First-principles data

[r²SCAN+U] monoclinic TcNiO2 [#12]: density of states at the Fermi level = 0.21 per eV per atom
[r²SCAN with spin–orbit coupling] langasite-type ZrGa5La3O14: r2SCAN-calculated gap including spin-orbit effects = 4.51 eV
[r2SCAN] TiMoCo6 [Pmm2]: net magnetization = 0.00 μB per atom
[r2SCAN] cubic InCu4Dy [#216]: shear elastic modulus = 58.9 GPa, Young's modulus = 151 GPa, Poisson ratio = 0.29, mass density = 9.61 g cm⁻³, B = 118 GPa, universal anisotropy index A^U = 0.15
[r2SCAN] CaMn2Bi2 [P21/m]: effective mass of electrons = 0.93 mₑ
[r2SCAN] BaAu3Ge [P4/nmm]: average Bader volume per Ba atom = 25.4 Å³, average Bader volume per Au atom = 25.0 Å³, average Bader volume per Ge atom = 17.2 Å³
[r²SCAN+rVV10] rhombohedral Sn2TeBr2 [#166]: average Bader volume per Sn atom = 24.8 Å³, average Bader volume per Te atom = 38.3 Å³, average Bader volume per Br atom = 38.4 Å³
[r2SCAN] tetragonal Ir2CsAs2 [#139]: plasma energy = 3.30 eV, rms Fermi velocity ⟨v_F²⟩^(1/2) = 6.37 ×10⁵ m/s, interconnect figure of merit ρλ = 28.9 ×10⁻¹⁶ Ω m², ωp,min = 1.59 eV, ωp,max = 3.89 eV, ρλ product along the best axis = 20.8 ×10⁻¹⁶ Ω m²
[r²SCAN+U] tetragonal RuCoO4 [#109]: magnitude of the Ru quadrupole coupling constant = 167 MHz, highest Ru NQR frequency = 44.9 MHz
[r2SCAN] hexagonal IrRhTa [#194]: mean imaginary part of the interband dielectric function from 800 to 2500 nm = 29
[r²SCAN+rVV10] monoclinic GaAgTeSe [#9]: ΔE(VB1–VB2) = 0.19 eV
[r2SCAN] monoclinic Rb5SiO5H [#12]: C44 = 9.6 GPa, C55 = 17.7 GPa, C66 = 14.2 GPa, C15 = 6.0 GPa, C25 = 3.6 GPa, C35 = 4.3 GPa
[r2SCAN] PdZn8 [I4/mmm]: NN Zn–Zn separation = 2.67 Å, Pd–Zn nearest-neighbor distance = 2.70 Å
[r2SCAN] Ti4Au3Al2 [C2/m]: net magnetization = 0.00 μB per atom
[r²SCAN+U] triclinic Cr2ZnO4 [#1]: ⟨q_Bader⟩(Zn) = 1.34 e, ⟨q_Bader⟩(Cr) = 1.85 e, ⟨q_Bader⟩(O) = -1.26 e
[r²SCAN+rVV10] triclinic C26H34Ag2N10O6 [#2]: linear pressure coefficient of Eg = -49.1 meV/GPa, calculated volumetric deformation potential of the energy gap = 0.69 eV, calculated dE_g^dir/d ln V = 0.58 eV, B = 14.1 GPa